substitutional N on the O site in amorphous Ga-Zn-O (Ga:Zn = 2:1), at an O site originally bonded to Ga at 1.85 Å, Ga at 2.03 Å, Zn at 2.12 Å, Zn at 2.15 Å; DFT-HSE06 (remark: a learned potential made the glass; not checked against measurements, and a related check on crystals missed; one site in one model); reaction energy for filling the oxygen vacancy with ½N₂ (charge state 0 → -1, Fermi level at the CBM, negative if favorable): -0.48 eV; reaction energy for filling the oxygen vacancy with ½N₂ (charge state +2 → -1, Fermi level at the CBM, negative if favorable): -1.17 eV
substitutional F on the O site in amorphous Ga-Zn-O (Ga:Zn = 1:1), at an O site originally bonded to Ga at 1.84 Å, Ga at 1.89 Å, Zn at 1.91 Å; DFT-r2SCAN (remark: a learned potential made the glass; not checked against measurements; one site in one model; includes a lasting rearrangement of the glass); reaction energy for filling the oxygen vacancy with ½F₂ (charge state 0 → +1, Fermi level at the CBM, negative if favorable): -4.08 eV; reaction energy for filling the oxygen vacancy with ½F₂ (charge state +2 → +1, Fermi level at the CBM, negative if favorable): -4.94 eV
amorphous Ga₂O₃ with one O atom replaced by N, at an O site originally bonded to Ga at 1.81 Å, Ga at 1.87 Å, Ga at 1.92 Å; HSE06 (relaxed in HSE06) (remark: a learned potential made the glass; not checked against measurements, and a related check on crystals missed; one site in one model); reaction energy for filling the oxygen vacancy with ½N₂ (charge state 0 → -1, Fermi level at the CBM, negative if favorable): -0.98 eV; reaction energy for filling the oxygen vacancy with ½N₂ (charge state +2 → -1, Fermi level at the CBM, negative if favorable): -2.17 eV
single F-for-O substitution in an amorphous oxide with cation composition In:Ga:Zn = 2:1:3, at an O site originally bonded to In at 2.15 Å, In at 2.18 Å, In at 2.22 Å, In at 2.28 Å; DD-PBE0 (remark: a learned potential made the glass; not checked against measurements; one site in one model); reaction energy for filling the oxygen vacancy with ½F₂ (charge state +2 → +1, Fermi level at the CBM, negative if favorable): -4.27 eV
substitutional F on the O site in amorphous In-Zn-O (In:Zn = 1:2), at an O site originally bonded to Zn at 1.99 Å, In at 2.17 Å, In at 2.19 Å, In at 2.35 Å; DFT-r2SCAN (remark: a learned potential made the glass; not checked against measurements; one site in one model); reaction energy for filling the oxygen vacancy with ½F₂ (charge state 0 → +1, Fermi level at the CBM, negative if favorable): -5.80 eV; reaction energy for filling the oxygen vacancy with ½F₂ (charge state +2 → +1, Fermi level at the CBM, negative if favorable): -4.39 eV
single Cl-for-O substitution in an amorphous oxide with cation composition In:Ga:Zn = 1:2:1, at an O site originally bonded to Ga at 1.95 Å, Ga at 1.98 Å, Zn at 2.03 Å, In at 2.16 Å; DD-PBE0 (remark: a learned potential made the glass; not checked against measurements; one site in one model); reaction energy for filling the oxygen vacancy with ½Cl₂ (charge state 0 → +1, Fermi level at the CBM, negative if favorable): -1.57 eV; reaction energy for filling the oxygen vacancy with ½Cl₂ (charge state +2 → +1, Fermi level at the CBM, negative if favorable): -2.86 eV
single F-for-O substitution in an amorphous oxide with cation composition In:Ga:Zn = 2:3:1, at an O site originally bonded to Ga at 1.87 Å, In at 2.12 Å, In at 2.14 Å; DFT-HSE06 (remark: a learned potential made the glass; not checked against measurements; one site in one model); reaction energy for filling the oxygen vacancy with ½F₂ (charge state 0 → +1, Fermi level at the CBM, negative if favorable): -4.14 eV; reaction energy for filling the oxygen vacancy with ½F₂ (charge state +2 → +1, Fermi level at the CBM, negative if favorable): -4.38 eV
F on O's site in amorphous In-Ga oxide (In:Ga = 1:5), at an O site originally bonded to Ga at 1.89 Å, Ga at 1.93 Å, Ga at 2.06 Å, Ga at 2.28 Å; HSE06 (relaxed in HSE06) (remark: a learned potential made the glass; not checked against measurements; one site in one model; includes a lasting rearrangement of the glass); reaction energy for filling the oxygen vacancy with ½F₂ (charge state 0 → +1, Fermi level at the CBM, negative if favorable): -4.70 eV; reaction energy for filling the oxygen vacancy with ½F₂ (charge state +2 → +1, Fermi level at the CBM, negative if favorable): -4.48 eV
low-density amorphous InGaZnO₄ (5.24 g/cm³) with one O atom replaced by F, at an O site originally bonded to Ga at 1.86 Å, Ga at 1.90 Å, Zn at 2.03 Å, Zn at 2.27 Å; HISS (remark: a learned potential made the glass; not checked against measurements; one site in one model); reaction energy for filling the oxygen vacancy with ½F₂ (charge state 0 → +1, Fermi level at the CBM, negative if favorable): -4.41 eV; reaction energy for filling the oxygen vacancy with ½F₂ (charge state +2 → +1, Fermi level at the CBM, negative if favorable): -4.46 eV
substitutional F on the O site in amorphous In-Ga-O (In:Ga = 3:1), at an O site originally bonded to Ga at 1.95 Å, In at 2.14 Å, In at 2.26 Å, In at 2.45 Å; DFT-HSE06 (remark: a learned potential made the glass; not checked against measurements; one site in one model); reaction energy for filling the oxygen vacancy with ½F₂ (charge state 0 → +1, Fermi level at the CBM, negative if favorable): -4.68 eV; reaction energy for filling the oxygen vacancy with ½F₂ (charge state +2 → +1, Fermi level at the CBM, negative if favorable): -4.27 eV
N on O's site in amorphous In-Ga-Zn oxide (In:Ga:Zn = 1:3:2), at an O site originally bonded to Ga at 1.82 Å, Ga at 1.83 Å, Zn at 1.99 Å; HSE06 (relaxed in HSE06) (remark: a learned potential made the glass; not checked against measurements, and a related check on crystals missed; one site in one model); reaction energy for filling the oxygen vacancy with ½N₂ (charge state 0 → -1, Fermi level at the CBM, negative if favorable): -0.18 eV; reaction energy for filling the oxygen vacancy with ½N₂ (charge state +2 → -1, Fermi level at the CBM, negative if favorable): -2.12 eV
N on O's site in amorphous In-Zn oxide (In:Zn = 1:5), at an O site originally bonded to Zn at 2.00 Å, Zn at 2.11 Å, In at 2.15 Å, In at 2.21 Å; HISS (remark: a learned potential made the glass; not checked against measurements, and a related check on crystals missed; one site in one model); reaction energy for filling the oxygen vacancy with ½N₂ (charge state 0 → -1, Fermi level at the CBM, negative if favorable): 0.66 eV; reaction energy for filling the oxygen vacancy with ½N₂ (charge state +2 → -1, Fermi level at the CBM, negative if favorable): 0.31 eV
single N-for-O substitution in an amorphous oxide with cation composition In:Ga:Zn = 10:1:1, at an O site originally bonded to Ga at 1.84 Å, In at 2.04 Å, In at 2.14 Å; HISS (remark: a learned potential made the glass; not checked against measurements, and a related check on crystals missed; one site in one model); reaction energy for filling the oxygen vacancy with ½N₂ (charge state 0 → -1, Fermi level at the CBM, negative if favorable): 0.39 eV; reaction energy for filling the oxygen vacancy with ½N₂ (charge state +2 → -1, Fermi level at the CBM, negative if favorable): -0.19 eV
substitutional N on the O site in amorphous In-Zn-O (In:Zn = 2:1), at an O site originally bonded to In at 2.10 Å, In at 2.18 Å, In at 2.26 Å, In at 2.26 Å; DFT-r2SCAN (remark: a learned potential made the glass; not checked against measurements, and a related check on crystals missed; one site in one model); reaction energy for filling the oxygen vacancy with ½N₂ (charge state 0 → -1, Fermi level at the CBM, negative if favorable): 1.16 eV; reaction energy for filling the oxygen vacancy with ½N₂ (charge state +2 → -1, Fermi level at the CBM, negative if favorable): 2.36 eV
N on O's site in amorphous In-Ga-Zn oxide (In:Ga:Zn = 3:1:1), at an O site originally bonded to Zn at 1.91 Å, In at 2.02 Å, In at 2.03 Å; DFT-HSE06 (remark: a learned potential made the glass; not checked against measurements, and a related check on crystals missed; one site in one model); reaction energy for filling the oxygen vacancy with ½N₂ (charge state 0 → -1, Fermi level at the CBM, negative if favorable): 1.47 eV
substitutional Cl on the O site in amorphous In-Ga-O (In:Ga = 1:1), at an O site originally bonded to Ga at 1.98 Å, Ga at 2.04 Å, In at 2.16 Å, In at 2.54 Å; DFT-r2SCAN (remark: a learned potential made the glass; not checked against measurements; one site in one model); reaction energy for filling the oxygen vacancy with ½Cl₂ (charge state 0 → +1, Fermi level at the CBM, negative if favorable): -2.67 eV; reaction energy for filling the oxygen vacancy with ½Cl₂ (charge state +2 → +1, Fermi level at the CBM, negative if favorable): -2.56 eV
single N-for-O substitution in an amorphous oxide with cation composition In:Ga:Zn = 3:2:1, at an O site originally bonded to Ga at 1.88 Å, Zn at 2.15 Å, In at 2.17 Å, Ga at 2.25 Å; HSE06 (relaxed in HSE06) (remark: a learned potential made the glass; not checked against measurements, and a related check on crystals missed; one site in one model); reaction energy for filling the oxygen vacancy with ½N₂ (charge state 0 → -1, Fermi level at the CBM, negative if favorable): 0.31 eV; reaction energy for filling the oxygen vacancy with ½N₂ (charge state +2 → -1, Fermi level at the CBM, negative if favorable): -0.19 eV
single F-for-O substitution in an amorphous oxide with cation composition In:Ga:Zn = 4:2:3, at an O site originally bonded to Ga at 1.89 Å, Ga at 1.92 Å, In at 2.29 Å, In at 2.30 Å; DFT-HSE06 (remark: a learned potential made the glass; not checked against measurements; one site in one model); reaction energy for filling the oxygen vacancy with ½F₂ (charge state 0 → +1, Fermi level at the CBM, negative if favorable): -4.82 eV; reaction energy for filling the oxygen vacancy with ½F₂ (charge state +2 → +1, Fermi level at the CBM, negative if favorable): -3.89 eV
single Cl-for-O substitution in an amorphous oxide with cation composition In:Ga:Zn = 4:1:1, at an O site originally bonded to Ga at 2.00 Å, Zn at 2.07 Å, In at 2.27 Å, In at 2.30 Å; DD-PBE0 (remark: a learned potential made the glass; not checked against measurements; one site in one model; includes a lasting rearrangement of the glass); reaction energy for filling the oxygen vacancy with ½Cl₂ (charge state +2 → +1, Fermi level at the CBM, negative if favorable): -1.26 eV
substitutional F on the O site in amorphous Ga-Zn-O (Ga:Zn = 1:5), at an O site originally bonded to Zn at 1.93 Å, Zn at 1.95 Å, Zn at 1.95 Å, Zn at 2.02 Å; HSE06 (relaxed in HSE06) (remark: a learned potential made the glass; not checked against measurements; one site in one model); reaction energy for filling the oxygen vacancy with ½F₂ (charge state 0 → +1, Fermi level at the CBM, negative if favorable): -3.70 eV; reaction energy for filling the oxygen vacancy with ½F₂ (charge state +2 → +1, Fermi level at the CBM, negative if favorable): -5.83 eV
substitutional N on the O site in amorphous In-Zn-O (In:Zn = 5:1), at an O site originally bonded to Zn at 1.86 Å, Zn at 1.98 Å, In at 2.04 Å; DFT-HSE06 (remark: a learned potential made the glass; not checked against measurements, and a related check on crystals missed; one site in one model); reaction energy for filling the oxygen vacancy with ½N₂ (charge state 0 → -1, Fermi level at the CBM, negative if favorable): 2.74 eV; reaction energy for filling the oxygen vacancy with ½N₂ (charge state +2 → -1, Fermi level at the CBM, negative if favorable): 2.12 eV
single F-for-O substitution in an amorphous oxide with cation composition In:Ga:Zn = 5:1:3, at an O site originally bonded to Zn at 2.06 Å, In at 2.09 Å, In at 2.12 Å, In at 2.46 Å; HSE06 (relaxed in HSE06) (remark: a learned potential made the glass; not checked against measurements; one site in one model); reaction energy for filling the oxygen vacancy with ½F₂ (charge state 0 → +1, Fermi level at the CBM, negative if favorable): -4.48 eV
F on O's site in amorphous In-Ga-Zn oxide (In:Ga:Zn = 3:1:2), at an O site originally bonded to Zn at 1.93 Å, Zn at 1.94 Å, In at 2.05 Å; HISS (remark: a learned potential made the glass; not checked against measurements; one site in one model); reaction energy for filling the oxygen vacancy with ½F₂ (charge state 0 → +1, Fermi level at the CBM, negative if favorable): -4.50 eV; reaction energy for filling the oxygen vacancy with ½F₂ (charge state +2 → +1, Fermi level at the CBM, negative if favorable): -5.34 eV
amorphous In₂O₃ with one O atom replaced by F, at an O site originally bonded to In at 2.07 Å, In at 2.08 Å, In at 2.14 Å; HISS (remark: a learned potential made the glass; not checked against measurements; one site in one model); reaction energy for filling the oxygen vacancy with ½F₂ (charge state 0 → +1, Fermi level at the CBM, negative if favorable): -5.25 eV; reaction energy for filling the oxygen vacancy with ½F₂ (charge state +2 → +1, Fermi level at the CBM, negative if favorable): -4.76 eV
substitutional F on the O site in amorphous In-Zn-O (In:Zn = 1:3), at an O site originally bonded to Zn at 1.97 Å, Zn at 1.99 Å, Zn at 2.06 Å, In at 2.22 Å; HISS (remark: a learned potential made the glass; not checked against measurements; one site in one model); reaction energy for filling the oxygen vacancy with ½F₂ (charge state 0 → +1, Fermi level at the CBM, negative if favorable): -5.02 eV; reaction energy for filling the oxygen vacancy with ½F₂ (charge state +2 → +1, Fermi level at the CBM, negative if favorable): -5.14 eV
single N-for-O substitution in an amorphous oxide with cation composition In:Ga:Zn = 2:1:1, mean over sites; DFT-r2SCAN (remark: a learned potential made the glass; not checked against measurements, and a related check on crystals missed); reaction energy for filling the oxygen vacancy with ½N₂ (charge state 0 → -1, Fermi level at the CBM, negative if favorable): 0.50 eV; reaction energy for filling the oxygen vacancy with ½N₂ (charge state +2 → -1, Fermi level at the CBM, negative if favorable): 0.82 eV
single Cl-for-O substitution in an amorphous oxide with cation composition In:Ga:Zn = 1:3:6, at an O site originally bonded to In at 2.12 Å, Zn at 2.15 Å, In at 2.29 Å, In at 2.41 Å; DFT-HSE06 (remark: a learned potential made the glass; not checked against measurements; one site in one model; includes a lasting rearrangement of the glass); reaction energy for filling the oxygen vacancy with ½Cl₂ (charge state 0 → +1, Fermi level at the CBM, negative if favorable): -2.40 eV; reaction energy for filling the oxygen vacancy with ½Cl₂ (charge state +2 → +1, Fermi level at the CBM, negative if favorable): -2.43 eV
substitutional F on the O site in amorphous In-Ga-O (In:Ga = 1:2), at an O site originally bonded to Ga at 1.88 Å, Ga at 1.91 Å, Ga at 1.95 Å; DFT-HSE06 (remark: a learned potential made the glass; not checked against measurements; one site in one model); reaction energy for filling the oxygen vacancy with ½F₂ (charge state 0 → +1, Fermi level at the CBM, negative if favorable): -4.64 eV; reaction energy for filling the oxygen vacancy with ½F₂ (charge state +2 → +1, Fermi level at the CBM, negative if favorable): -4.77 eV